Calculations on MgGeN2 in R3m with PBEsol yield a formation enthalpy of -0.5 eV/atom.
With r2SCAN+rVV10, we obtain for TiRhCu in I4mm a formation enthalpy of -0.5 eV/atom.
With PBEsol+D3(BJ), we obtain for CuAgGaBO4 in I-4 (remark: doubtful: it includes the strain energy of another functional's geometry) a formation enthalpy of -1.3 eV/atom.
With r2SCAN+D4, we obtain for cubic CsLiSeO₄ in F4̄3m, no. 216 a formation enthalpy of -1.6 eV/atom.
Calculations on cubic MgHg₃Se₄ in Pm3̄m, no. 221 with HSE06 yield a formation enthalpy of -0.4 eV/atom.
With PBEsol, we obtain for cubic Mo₆RhCu in Pm3̄, no. 200 a formation enthalpy of 0.1 eV/atom.
Calculations on monoclinic ReWCr₁₀ in C2/m, no. 12 with r2SCAN (remark: doubtful) yield a formation enthalpy of 0.1 eV/atom.
With SCAN, we obtain for hexagonal NbCoSi in P6̄2m, no. 189 (remark: doubtful: it includes the strain energy of another functional's geometry) a formation enthalpy of -0.6 eV/atom.
Calculations on hexagonal Ca₃Mg₃Zn₂ in P6̄2m, no. 189 with PBEsol yield a formation enthalpy of -0.1 eV/atom.
With r2SCAN-L, we obtain for CoNiCuAl2 in P3m1 a formation enthalpy of -0.3 eV/atom.
Calculations on hexagonal TiMo₂SiC₂ in P6₃/mmc, no. 194 with PET-OMAD-S (machine-learned potential) yield a formation enthalpy of -0.5 eV/atom.
With MACE-MPA-0 (machine-learned potential), we obtain for tetragonal Ni₂GaAl in P4/mmm, no. 123 a formation enthalpy of -0.5 eV/atom.
With PET-OMat-S+D3(BJ) (machine-learned potential), we obtain for tetragonal BeZnS₂ in P4̄m2, no. 115 a formation enthalpy of -1.0 eV/atom.
With r2SCAN+rVV10, we obtain for trigonal Hf₃STe₅ in P3m1, no. 156 a formation enthalpy of -1.1 eV/atom.
With HSE06, we obtain for rhombohedral Ti₂NP in R3m, no. 160 a formation enthalpy of -1.5 eV/atom.
Calculations on tetragonal Sc₂PdCu₂ in I4/mmm, no. 139 with SevenNet-l3i5 (machine-learned potential) yield a formation enthalpy of -0.6 eV/atom.
With HSE06, we obtain for NbWS4 in C2/m (remark: doubtful: it includes the strain energy of another functional's geometry) a formation enthalpy of -0.8 eV/atom.
With PET-OMat-S (machine-learned potential), we obtain for Sc3Cu2Sn3 in P-62m a formation enthalpy of -0.5 eV/atom.
Calculations on Hf3Te2Se in R32 with PBEsol yield a formation enthalpy of -0.9 eV/atom.
With HSE06, we obtain for CoPdNi2 in P4/mmm (remark: doubtful: it relaxed to a cell whose proportions differ from the given one's by over 8%) a formation enthalpy of -0.3 eV/atom.
Calculations on monoclinic scandium niobate in C2/c, no. 15 with r2SCAN (remark: doubtful: it includes the strain energy of another functional's geometry) yield a formation enthalpy of -3.4 eV/atom.
Calculations on rhombohedral MgCdZn₃S₅ in R3m, no. 160 with BEEF-vdW yield a formation enthalpy of -1.0 eV/atom.
With PBEsol, we obtain for SrZrSeO6 in P312 a formation enthalpy of -2.2 eV/atom.
With r2SCAN, we obtain for tetragonal BaMoN₂ in P4/nmm, no. 129 a formation enthalpy of -0.6 eV/atom.